Simulation summary

At the r2SCAN level, AgVS2 [#12] shows an energy above hull of 13 meV/atom, a cohesive energy of 4.17 eV/atom and a density of 5.04 g/cm³.